Relaxed structures from a DFT study of CH3CH2CH3 adsorbed on Al-terminated NiAl(100)

They can include metastable forms and reference structures, such as a clean host or a free molecule. Learned potentials proposed many of the starting structures, and made any amorphous part.

A slab (Al48C3H8Ni36), relaxed in rev-vdW-DF2 with the first 48 atoms held:
95
Lattice="10.3862 0 0 -3.9947 9.5872 0 0 0 27.5" pbc="T T F"
Al 1.997 0.4 6
Al 5.992 1.198 6
Al -0.399 1.997 6
Al 3.595 2.796 6
Al 7.59 3.595 6
Al 1.198 4.394 6
Al 5.193 5.193 6
Al -1.198 5.992 6
Al 2.796 6.791 6
Al 6.791 7.59 6
Al 0.399 8.389 6
Al 4.394 9.188 6
Ni 0 0 7.44
Ni 3.995 0.799 7.44
Ni 7.989 1.598 7.44
Ni 1.598 2.397 7.44
Ni 5.593 3.196 7.44
Ni -0.799 3.995 7.44
Ni 3.196 4.794 7.44
Ni 7.19 5.593 7.44
Ni 0.799 6.392 7.44
Ni 4.794 7.19 7.44
Ni -1.598 7.989 7.44
Ni 2.397 8.788 7.44
Al 1.997 0.4 8.881
Al 5.992 1.198 8.881
Al -0.399 1.997 8.881
Al 3.595 2.796 8.881
Al 7.59 3.595 8.881
Al 1.198 4.394 8.881
Al 5.193 5.193 8.881
Al -1.198 5.992 8.881
Al 2.796 6.791 8.881
Al 6.791 7.59 8.881
Al 0.399 8.389 8.881
Al 4.394 9.188 8.881
Ni 0 0 10.321
Ni 3.995 0.799 10.321
Ni 7.989 1.598 10.321
Ni 1.598 2.397 10.321
Ni 5.593 3.196 10.321
Ni -0.799 3.995 10.321
Ni 3.196 4.794 10.321
Ni 7.19 5.593 10.321
Ni 0.799 6.392 10.321
Ni 4.794 7.19 10.321
Ni -1.598 7.989 10.321
Ni 2.397 8.788 10.321
Al 1.996 0.403 11.77
Al 5.992 1.199 11.778
Al -0.403 2.002 11.778
Al 3.597 2.795 11.774
Al 7.591 3.597 11.776
Al 1.194 4.393 11.774
Al 5.199 5.192 11.778
Al -1.201 5.989 11.78
Al 2.8 6.791 11.771
Al 6.791 7.585 11.774
Al 0.401 8.39 11.772
Al 4.392 9.189 11.775
Ni 3.194 4.791 13.241
Ni 0.81 6.395 13.246
Ni -1.598 8.002 13.244
Ni 6.391 9.585 13.241
Ni 3.986 0.798 13.255
Ni 7.988 1.591 13.276
Ni 1.601 2.398 13.257
Ni 5.586 3.191 13.276
Ni -0.792 3.997 13.295
Ni 7.189 5.6 13.294
Ni 4.794 7.194 13.259
Ni 2.399 8.779 13.255
Al 1.993 0.399 14.631
Al 5.981 1.181 14.63
Al -0.389 1.983 14.627
Al 3.591 2.796 14.638
Al 7.587 3.592 14.595
Al 1.21 4.4 14.63
Al 5.176 5.197 14.626
Al -1.184 6.016 14.623
Al 2.798 6.787 14.631
Al 6.793 7.603 14.631
Al 0.399 8.388 14.629
Al 4.396 9.185 14.638
H 7.641 3.652 17.067
H -0.575 4.704 17.822
H 7.584 6.06 17.833
C 7.807 3.917 18.139
H -0.614 2.961 18.175
H 6.055 5.224 18.192
C -1.082 3.927 18.419
C 7.13 5.251 18.429
H 7.316 3.106 18.704
H -0.882 4.142 19.48
H 7.236 5.522 19.491

A slab (Al48C3H8Ni36), relaxed in rev-vdW-DF2 with the first 48 atoms held:
95
Lattice="10.3862 0 0 -3.9947 9.5872 0 0 0 27.5" pbc="T T F"
Al 1.997 0.4 6
Al 5.992 1.198 6
Al -0.399 1.997 6
Al 3.595 2.796 6
Al 7.59 3.595 6
Al 1.198 4.394 6
Al 5.193 5.193 6
Al -1.198 5.992 6
Al 2.796 6.791 6
Al 6.791 7.59 6
Al 0.399 8.389 6
Al 4.394 9.188 6
Ni 0 0 7.44
Ni 3.995 0.799 7.44
Ni 7.989 1.598 7.44
Ni 1.598 2.397 7.44
Ni 5.593 3.196 7.44
Ni -0.799 3.995 7.44
Ni 3.196 4.794 7.44
Ni 7.19 5.593 7.44
Ni 0.799 6.392 7.44
Ni 4.794 7.19 7.44
Ni -1.598 7.989 7.44
Ni 2.397 8.788 7.44
Al 1.997 0.4 8.881
Al 5.992 1.198 8.881
Al -0.399 1.997 8.881
Al 3.595 2.796 8.881
Al 7.59 3.595 8.881
Al 1.198 4.394 8.881
Al 5.193 5.193 8.881
Al -1.198 5.992 8.881
Al 2.796 6.791 8.881
Al 6.791 7.59 8.881
Al 0.399 8.389 8.881
Al 4.394 9.188 8.881
Ni 0 0 10.321
Ni 3.995 0.799 10.321
Ni 7.989 1.598 10.321
Ni 1.598 2.397 10.321
Ni 5.593 3.196 10.321
Ni -0.799 3.995 10.321
Ni 3.196 4.794 10.321
Ni 7.19 5.593 10.321
Ni 0.799 6.392 10.321
Ni 4.794 7.19 10.321
Ni -1.598 7.989 10.321
Ni 2.397 8.788 10.321
Al 2.001 0.399 11.774
Al 5.993 1.2 11.775
Al -0.404 1.996 11.774
Al 3.6 2.795 11.778
Al 7.588 3.592 11.78
Al 1.202 4.393 11.771
Al 5.193 5.189 11.774
Al -1.197 5.992 11.771
Al 2.795 6.793 11.775
Al 6.789 7.593 11.769
Al 0.4 8.389 11.779
Al 4.39 9.193 11.778
Ni 1.594 2.393 13.241
Ni 7.19 5.604 13.24
Ni 4.793 7.187 13.242
Ni 0.005 0 13.253
Ni 3.99 0.793 13.282
Ni 7.998 1.601 13.295
Ni 5.589 3.205 13.29
Ni -0.79 3.996 13.25
Ni 3.197 4.799 13.261
Ni 0.802 6.38 13.253
Ni -1.608 7.987 13.252
Ni 2.395 8.783 13.28
Al 1.993 0.397 14.639
Al 5.992 1.198 14.59
Al -0.387 2 14.633
Al 3.576 2.801 14.622
Al 7.601 3.62 14.625
Al 1.199 4.389 14.631
Al 5.198 5.206 14.635
Al -1.2 5.991 14.628
Al 2.797 6.789 14.639
Al 6.788 7.589 14.63
Al 0.387 8.367 14.628
Al 4.408 9.174 14.627
H 6.023 1.146 17.004
H 7.934 2.547 17.877
H 5.486 3.45 17.893
H 8.224 0.811 18.137
C 6.113 1.376 18.095
H 4.141 2.316 18.16
C 7.575 1.655 18.418
C 5.185 2.536 18.431
H 5.776 0.454 18.598
H 7.709 1.843 19.494
H 5.214 2.76 19.509

A slab (Al48C3H8Ni36), relaxed in rev-vdW-DF2 with the first 48 atoms held:
95
Lattice="10.3862 0 0 -3.9947 9.5872 0 0 0 27.5" pbc="T T F"
Al 1.997 0.4 6
Al 5.992 1.198 6
Al -0.399 1.997 6
Al 3.595 2.796 6
Al 7.59 3.595 6
Al 1.198 4.394 6
Al 5.193 5.193 6
Al -1.198 5.992 6
Al 2.796 6.791 6
Al 6.791 7.59 6
Al 0.399 8.389 6
Al 4.394 9.188 6
Ni 0 0 7.44
Ni 3.995 0.799 7.44
Ni 7.989 1.598 7.44
Ni 1.598 2.397 7.44
Ni 5.593 3.196 7.44
Ni -0.799 3.995 7.44
Ni 3.196 4.794 7.44
Ni 7.19 5.593 7.44
Ni 0.799 6.392 7.44
Ni 4.794 7.19 7.44
Ni -1.598 7.989 7.44
Ni 2.397 8.788 7.44
Al 1.997 0.4 8.881
Al 5.992 1.198 8.881
Al -0.399 1.997 8.881
Al 3.595 2.796 8.881
Al 7.59 3.595 8.881
Al 1.198 4.394 8.881
Al 5.193 5.193 8.881
Al -1.198 5.992 8.881
Al 2.796 6.791 8.881
Al 6.791 7.59 8.881
Al 0.399 8.389 8.881
Al 4.394 9.188 8.881
Ni 0 0 10.321
Ni 3.995 0.799 10.321
Ni 7.989 1.598 10.321
Ni 1.598 2.397 10.321
Ni 5.593 3.196 10.321
Ni -0.799 3.995 10.321
Ni 3.196 4.794 10.321
Ni 7.19 5.593 10.321
Ni 0.799 6.392 10.321
Ni 4.794 7.19 10.321
Ni -1.598 7.989 10.321
Ni 2.397 8.788 10.321
Al 1.994 0.403 11.777
Al 5.994 1.198 11.775
Al -0.398 1.998 11.775
Al 3.592 2.795 11.775
Al 7.596 3.593 11.778
Al 1.197 4.392 11.778
Al 5.195 5.192 11.768
Al -1.197 5.988 11.775
Al 2.794 6.792 11.772
Al 6.789 7.593 11.774
Al 0.397 8.39 11.772
Al 4.395 9.19 11.779
Ni 5.593 3.196 13.248
Ni 3.208 4.798 13.241
Ni 7.187 5.595 13.246
Ni 4.793 7.182 13.248
Ni -1.6 7.982 13.248
Ni 4.002 0.803 13.257
Ni 7.982 1.596 13.276
Ni 1.605 2.397 13.292
Ni -0.797 4.003 13.291
Ni 0.794 6.401 13.257
Ni 2.387 8.787 13.253
Ni 6.391 9.578 13.286
Al 2.013 0.385 14.616
Al 5.991 1.198 14.64
Al -0.404 1.995 14.59
Al 3.606 2.805 14.636
Al 7.577 3.604 14.631
Al 1.219 4.413 14.618
Al 5.194 5.193 14.629
Al -1.206 6 14.637
Al 2.797 6.79 14.627
Al 6.788 7.58 14.637
Al 0.396 8.39 14.632
Al 4.38 9.17 14.629
H -0.398 1.994 17.034
H 1.961 1.551 17.828
H 0.976 3.965 17.822
C -0.124 2.108 18.111
H 0.886 0.171 18.162
H -0.757 4.2 18.152
C 1.081 1.225 18.409
C 0.119 3.584 18.404
H 9.376 1.748 18.661
H 1.353 1.278 19.475
H 0.35 3.74 19.469

A slab (Al48C3H8Ni36), relaxed in rev-vdW-DF2 with the first 48 atoms held:
95
Lattice="10.3862 0 0 -3.9947 9.5872 0 0 0 27.5" pbc="T T F"
Al 1.997 0.4 6
Al 5.992 1.198 6
Al -0.399 1.997 6
Al 3.595 2.796 6
Al 7.59 3.595 6
Al 1.198 4.394 6
Al 5.193 5.193 6
Al -1.198 5.992 6
Al 2.796 6.791 6
Al 6.791 7.59 6
Al 0.399 8.389 6
Al 4.394 9.188 6
Ni 0 0 7.44
Ni 3.995 0.799 7.44
Ni 7.989 1.598 7.44
Ni 1.598 2.397 7.44
Ni 5.593 3.196 7.44
Ni -0.799 3.995 7.44
Ni 3.196 4.794 7.44
Ni 7.19 5.593 7.44
Ni 0.799 6.392 7.44
Ni 4.794 7.19 7.44
Ni -1.598 7.989 7.44
Ni 2.397 8.788 7.44
Al 1.997 0.4 8.881
Al 5.992 1.198 8.881
Al -0.399 1.997 8.881
Al 3.595 2.796 8.881
Al 7.59 3.595 8.881
Al 1.198 4.394 8.881
Al 5.193 5.193 8.881
Al -1.198 5.992 8.881
Al 2.796 6.791 8.881
Al 6.791 7.59 8.881
Al 0.399 8.389 8.881
Al 4.394 9.188 8.881
Ni 0 0 10.321
Ni 3.995 0.799 10.321
Ni 7.989 1.598 10.321
Ni 1.598 2.397 10.321
Ni 5.593 3.196 10.321
Ni -0.799 3.995 10.321
Ni 3.196 4.794 10.321
Ni 7.19 5.593 10.321
Ni 0.799 6.392 10.321
Ni 4.794 7.19 10.321
Ni -1.598 7.989 10.321
Ni 2.397 8.788 10.321
Al 1.996 0.403 11.775
Al 5.989 1.2 11.772
Al -0.398 1.999 11.779
Al 3.592 2.799 11.778
Al 7.593 3.595 11.774
Al 1.2 4.394 11.775
Al 5.19 5.192 11.775
Al -1.193 5.989 11.778
Al 2.794 6.789 11.778
Al 6.793 7.588 11.768
Al 0.401 8.385 11.775
Al 4.392 9.188 11.771
Ni 7.19 5.592 13.249
Ni 4.806 7.193 13.244
Ni -1.601 7.991 13.245
Ni 6.39 9.578 13.246
Ni 3.992 0.792 13.251
Ni 7.979 1.596 13.251
Ni 1.599 2.388 13.288
Ni 5.601 3.2 13.253
Ni -0.806 3.993 13.277
Ni 3.203 4.795 13.291
Ni 0.8 6.399 13.291
Ni 2.391 8.798 13.256
Al 1.992 0.388 14.637
Al 5.989 1.2 14.633
Al -0.413 1.978 14.629
Al 3.613 2.784 14.617
Al 7.589 3.594 14.64
Al 1.194 4.392 14.589
Al 5.204 5.199 14.636
Al -1.212 6.001 14.631
Al 2.814 6.811 14.618
Al 6.792 7.59 14.629
Al 0.392 8.396 14.639
Al 4.394 9.187 14.627
H 1.155 4.343 17.02
H 3.447 3.67 17.844
H 2.7 6.169 17.838
C 1.423 4.426 18.102
H 0.994 6.569 18.147
H 2.239 2.399 18.153
C 2.532 3.428 18.41
C 1.803 5.869 18.406
H 0.497 4.151 18.635
H 2.792 3.449 19.48
H 2.033 5.997 19.475

A slab (Al48C3H8Ni36), relaxed in rev-vdW-DF2 with the first 48 atoms held:
95
Lattice="10.3862 0 0 -3.9947 9.5872 0 0 0 27.5" pbc="T T F"
Al 1.997 0.4 6
Al 5.992 1.198 6
Al -0.399 1.997 6
Al 3.595 2.796 6
Al 7.59 3.595 6
Al 1.198 4.394 6
Al 5.193 5.193 6
Al -1.198 5.992 6
Al 2.796 6.791 6
Al 6.791 7.59 6
Al 0.399 8.389 6
Al 4.394 9.188 6
Ni 0 0 7.44
Ni 3.995 0.799 7.44
Ni 7.989 1.598 7.44
Ni 1.598 2.397 7.44
Ni 5.593 3.196 7.44
Ni -0.799 3.995 7.44
Ni 3.196 4.794 7.44
Ni 7.19 5.593 7.44
Ni 0.799 6.392 7.44
Ni 4.794 7.19 7.44
Ni -1.598 7.989 7.44
Ni 2.397 8.788 7.44
Al 1.997 0.4 8.881
Al 5.992 1.198 8.881
Al -0.399 1.997 8.881
Al 3.595 2.796 8.881
Al 7.59 3.595 8.881
Al 1.198 4.394 8.881
Al 5.193 5.193 8.881
Al -1.198 5.992 8.881
Al 2.796 6.791 8.881
Al 6.791 7.59 8.881
Al 0.399 8.389 8.881
Al 4.394 9.188 8.881
Ni 0 0 10.321
Ni 3.995 0.799 10.321
Ni 7.989 1.598 10.321
Ni 1.598 2.397 10.321
Ni 5.593 3.196 10.321
Ni -0.799 3.995 10.321
Ni 3.196 4.794 10.321
Ni 7.19 5.593 10.321
Ni 0.799 6.392 10.321
Ni 4.794 7.19 10.321
Ni -1.598 7.989 10.321
Ni 2.397 8.788 10.321
Al 1.996 0.403 11.775
Al 5.989 1.2 11.772
Al -0.399 2 11.778
Al 3.591 2.798 11.778
Al 7.594 3.596 11.776
Al 1.199 4.393 11.775
Al 5.189 5.193 11.774
Al -1.194 5.988 11.778
Al 2.795 6.789 11.779
Al 6.793 7.589 11.768
Al 0.401 8.386 11.774
Al 4.393 9.19 11.771
Ni 7.188 5.595 13.243
Ni 4.801 7.195 13.246
Ni -1.598 7.99 13.248
Ni 6.394 9.574 13.245
Ni 3.994 0.789 13.251
Ni 7.976 1.599 13.255
Ni 1.598 2.389 13.292
Ni 5.598 3.2 13.253
Ni -0.805 3.992 13.291
Ni 3.206 4.796 13.288
Ni 0.797 6.399 13.277
Ni 2.394 8.797 13.251
Al 1.997 0.387 14.637
Al 5.988 1.2 14.633
Al -0.413 1.973 14.615
Al 3.612 2.783 14.618
Al 7.581 3.6 14.639
Al 1.2 4.399 14.588
Al 5.202 5.202 14.636
Al -1.213 6.002 14.631
Al 2.808 6.81 14.629
Al 6.791 7.589 14.63
Al 0.399 8.391 14.64
Al 4.394 9.188 14.627
H 1.161 4.42 17.012
H 0.251 2.202 17.814
H 2.811 2.69 17.834
H -0.893 3.531 18.124
C 1.206 4.138 18.093
H 3.381 4.346 18.155
C 0.099 3.134 18.386
C 2.601 3.611 18.405
H 1.022 5.083 18.63
H 0.086 2.865 19.454
H 2.697 3.365 19.474
